DFT results

Compound & Symmetry & Case & Method & Remark & Result \\
\hline
Ru(0001)-p(2×2)-O (θ = 1/4, hcp sites) & - & C atom (in CH3; bonded to 3 H, and to Ru of the surface; one of 2 alike) of reacted InMe3 (split into CH3In (on Ru) and 2 × CH3 (on Ru)), coverage = 0.99/nm2 & r²SCAN on r²SCAN+rVV10 geometries & other products may be lower & Bader charge on C in the ground state -0.29 e; Bader charge on core-ionised C, counting the hole's positive charge -1.15 e; adsorbate's uptake of Bader electrons in response to core ionisation (overstates the charge transfer) 0.73 \\
gaseous TaCl2(OEt) & - & name: dichloro(ethoxo)tantalum & binary-encounter-Bethe (BEB) theory on Hartree-Fock orbitals with an ωB97M-V threshold & not checked against measurements; Hartree-Fock's electronic state may differ from DFT's; spin-contaminated & peak electron-impact TICS 17.5 Å²; position of the maximum in the electron ionisation cross-section 74 eV \\
electron-impact ion-pair formation from gas-phase PbBr$_3$ giving PbBr$_2$⁺ and Br⁻ & - & - & r²SCAN-D4//ωB97X-D3(BJ) & not checked against measurements & thermochemical onset at 0 K 6.98 eV \\
pseudomorphic V on Hf(0001) & - & - & rev-vdW-DF2 & the same calculation in r2SCAN+rVV10 missed its lab check on wetting; the program warned about an electronic state & E$_b$(1 ML) = (E$_{slab}$ + N E$_{atom}$ − E$_{ML}$/slab)/N 4.69 eV \\
SiO$_2$ (amorphous, surface OH: 4.1 nm⁻²) & - & band of the umbrella of CH3 bonded to O (2 modes per cell) at the reacting site after the step O-H* + SiPh(OMe)3 → O-SiPh(OMe)2* + MeOH, 1.5 nm² supercell & PBEsol & such values missed their lab check in r2SCAN+rVV10; one small patch, and a learned potential made the glass; the product may have lower forms & intensity-weighted average harmonic wavenumber 1411 1/cm \\
amorphous InGaZnO4 with 6.9 OH per nm² & - & Ga atom (in CH3Ga; bonded to C, and to 3 O of the surface) of the adsorbed product of the step O-H* + O-GaMe2* → (O)2GaMe* + CH4 (earlier: GaMe3 binds at O-H and loses Me as CH4), coverage 0.86 per nm² & HSE06 ΔSCF on r²SCAN+rVV10 geometries & its lab check passed, but had no case like this; one small patch, and a learned potential made the glass; the surface is metastable, as it has a lower form; its calibration, in a metal, may not carry over; the product may have lower forms & Ga 2p3/2 BE (vs. E$_{vac}$ of the adsorbate-free surface, one-point calibration to experiment) 1122.16 eV \\
saddle point for the gas-phase MoOCl$_3$ + Si$_2$H$_6$ → MoH(O)Cl$_2$ + SiH$_3$SiH$_2$Cl ligand-exchange reaction & - & doublet-state reaction & ωB97X-D3(BJ) & - & abs(ν$_{imag}$) 230 1/cm; Mo–Si bond length (additional bond between the reactants) 3.10 angstrom; Mo–Si Mayer BO (additional inter-reactant bond) 0.25; Hirshfeld fragment charge (first reactant) -0.07 e; fragment spin population of reactant 1 0.99 \\
regular O atom near the a-HfO$_2$/a-In$_2$O$_3$ interface & - & 4.2 Å into the amorphous In2O3 from interface 2, total charge +1, reaction: O-H → H on another O, sought towards the channel's middle & HISS & one path at one site in one model; an end point may not be fully relaxed; may include a change elsewhere in the stack; the reactants have a lower arrangement; not checked against measurements & forward reaction barrier 0.43 eV; energy of reaction (final minus initial state) -0.04 eV \\
acetic acid on clean Mo(110) & - & molecular adsorption, coverage 0.89 nm⁻² & vdW-DF2 & the same calculation in r2SCAN+rVV10 missed its lab check & ΔE$_{ads}$ (negative means binding) -1.20 eV \\
amorphous WO$_3$ with 4.1 × 10¹⁴ OH/cm² (model of W native oxide) & - & reaction Ru(acac)2(CO)2 → Ru(acac)(CO)2* + acac* (Ru(acac)2(CO)2 = bis(acetylacetonato)dicarbonylruthenium), 1.46 nm² supercell, gas pressure 10 Pa & transition-state theory on HSE06-D3(BJ)//r²SCAN+rVV10 & r2SCAN+rVV10 missed its lab check on sticking probabilities; one patch of a glass that a learned potential made; with estimated vibrations & log10 of the surface reaction rate constant relative to the adsorbed state, k in s⁻¹, T = 250 °C -8.1 \\
the gas-phase dissociation S(O)H⁺ → SH + O⁺ & - & - & ωB97M-V//ωB97X-D3(BJ) & not checked against measurements; unsure, as CCSD(T) disagrees & ΔE of dissociation at 0 K 8.04 eV \\
tetragonal (P42/nmc) HfO2 with Al on 6.25% of the cation sites and compensating vacancies on 1.56% of the O sites & - & stress-free, one quasi-random Hf30Al2O63 cell & HSE06 on r²SCAN+rVV10 geometries & not checked against measurements; the tetragonal cell is distorted, and is tetragonal only on average & calculated E$_g$ (counting any defect levels) 5.89 eV \\
C at the Σ11 (113)[1-10] symmetric tilt grain boundary in fcc Rh & - & 1.19 solute atoms per nm² & PBEsol & the same calculation in r2SCAN missed its lab check & ΔE$_{seg}$ of the lowest-energy segregation site vs. the most stable bulk Rh site (negative = favourable) -0.42 eV \\
GaP & F-43m, #216 & Al substituting for Ga at the (110) antiphase boundary, laterally shifted from the ideal geometry, q = 0, referenced to the corresponding bulk site & PBEsol on rescaled r²SCAN geometries (VASP) & not checked against measurements & site energy ΔE with a coordination shell of 3 P and 1 Ga, 0.9 Å from the central plane of the planar defect 0.297 eV; E$_{seg}$ (2.9 Å from the fault midplane, coordinated by 4 P) 0.011 eV; E$_{seg}$ (4.9 Å from the fault midplane, coordinated by 4 P) 0.003 eV \\
epitaxial In$_{0.5}$Al$_{0.5}$As/In$_{0.5}$Ga$_{0.5}$As(001) stack with In$_{0.5}$Al$_{0.5}$As strained to the in-plane lattice constant of In$_{0.5}$Ga$_{0.5}$As & - & interface (2) & HSE06 & the alloy is an ordered stand-in; not checked against measurements & conduction band offset (CBM of In0.5Al0.5As less that of In0.5Ga0.5As) 0.60 eV \\
the aqueous reaction Si(CH3)2(OCH2CH3)(CH2OC(O)(C(CH3)(=CH2))) + H2O → Si(OH)(CH3)2(CH2OC(O)(C(CH3)(=CH2))) + CH3CH2OH & - & undissociated molecules at 1 mol/L in pure water, no explicit solvent & ωB97M-V/SMD//B3LYP-D4 & checked against only a few measurements & Gibbs free energy of reaction at 25 °C -10.7 kJ/mol; ΔE$_{rxn}$ (electronic) 1.1 kJ/mol \\
Si$_{44}$N$_{62}$H$_{26}$ model of a-SiN:H with 20% hydrogen content & - & reaction Si-N + H2O → Si-OH + H-N of one molecule with one Si-N bond, for one representative 1.76 Å Si–N bond, attacked Si coordinated by 4 N, leaving N by 3 Si, at 120° and 122° to the breaking bond & transition-state theory on r²SCAN+rVV10 & not checked against measurements; the glass is a bond-switching model; the attacked bond doesn't fully break; no tunnelling or back reaction & lg A at 900 °C (prefactor A in s⁻¹, incl. ZPVE contribution) 12.9 \\
amorphous TiO2 with 4.1 OH per nm² & - & reaction BuPO3H2* → BuPO3H2 at a full inhibitor layer of butylphosphonic acid (bound by BuPO3H2 + OH* → PC4H10O3* + H2O; 3.4 per nm²), 1.46 nm² cell & HSE06-D3(BJ)//r²SCAN+rVV10 & r2SCAN+rVV10 missed its lab check on layers' densities and losses; one patch of a glass that a learned potential made & ΔE$_{rxn}$ to the adsorbed products 1.19 eV; overall reaction energy to the desorbed, non-interacting products 2.86 eV; desorption energy of the gaseous by-product 1.68 eV \\
regular O atom near the a-Al$_2$O$_3$/a-InGaZn$_4$O$_7$ interface & - & 0.7 Å into the amorphous Al2O3 from interface 1, total charge +1, reaction: O-H → H on another O, sought towards the channel's middle & r²SCAN + transition-state theory with a kT/h prefactor & one path at one site in one model; not checked against measurements & log10(k$_{rev}$/s⁻¹) with zero-point energy correction at 125 °C 10.2; log10(k$_{rev}$/s⁻¹) with zero-point energy correction at 400 °C 11.5 \\
polar orthorhombic (Pca21) Hf0.5Zr0.5O2 with S on 6.25% of the anion sites & - & zero stress, single Hf$_{16}$Zr$_{16}$O$_{60}$S$_4$ SQS, single domain, axis 1 ∥ long axis, axis 3 ∥ P (fluorite reference) & PBEsol & not checked against measurements & e33 piezoelectric coefficient -1.68 C/m²; e31 piezoelectric coefficient -1.01 C/m²; e32 piezoelectric coefficient -1.40 C/m²; e15 piezoelectric coefficient -0.08 C/m²; e24 piezoelectric coefficient 0.73 C/m² \\
α-Al$_2$O$_3$ & - & Cu$_\text{Al}$, relaxed off-site Cu configuration, -2 charge state & r²SCAN & - & minimum principal value of the onsite force-constant tensor Φ$_{ii}$ of the copper atom 2.9 eV/Å²; middle eigenvalue of the on-site force-constant matrix of Cu 12.7 eV/Å²; largest eigenvalue of the on-site force-constant matrix of Cu 12.7 eV/Å² \\
T-phase (P4mm) PbTiO$_3$ (001) layer between two grounded Pt (001) contacts & - & 17 cation planes thick, ending in PbO, fcc Pt strained to fit the film, abrupt single-domain model, with Ca in place of all the outermost cations at its top interface, at the top electrode & PBEsol with a finer k-mesh on r²SCAN+rVV10 geometries & the same calculation in r2SCAN+rVV10 missed its lab check; carriers spilled into the film in r2SCAN+rVV10, so barriers and fields reflect a pinned band edge, not the interface; includes any change in the interface's bonding & Φ$_n$(P away from electrode) − Φ$_n$(P toward electrode) 1.55 eV \\
amorphous 2:1:2 indium-gallium-zinc oxide & - & Ga atom (bonded to 5 O at 1.80 to 2.20 Å), non-defective cell, melt-quench realization 2 & LAK on r²SCAN geometries & such values missed their lab check; a learned potential made the glass; the sign means little, as η is near 1 & ⁷¹Ga C_Q 27.5 MHz \\
gas-phase reaction W(CO)5(PF3) → W(CO)5 + PF3 & - & - & CCSD(T)//PBE0-D3(BJ) & - & bond-breaking enthalpy at 298 K 182.6 kJ/mol \\